## Ag31Au(SO4)8Te8 [R3]
HSEsol results
E_f: -0.74 eV/atom

## NaLa10Ru6Rh4Si8O [Amm2], no spin
r2SCAN results
E_f: -0.95 eV/atom

## Zr7La8SrN16 [P1, no. 1]
r2SCAN results
E_f: -1.68 eV/atom

## VAg3S4 [Pmn2_1, no. 31]
r2SCAN+rVV10 results
E_f: -0.47 eV/atom

## CdZrO3 [R-3]
r2SCAN results
E_f: -2.71 eV/atom

## HgMg4S5 [I-4, no. 82]
r2SCAN results
E_f: -1.36 eV/atom

## Nb3C2O2 [R-3m, no. 166]
r2SCAN results
E_f: -1.45 eV/atom

## Na2SeS [P-6m2, no. 187]
r2SCAN+rVV10 results
E_f: -1.00 eV/atom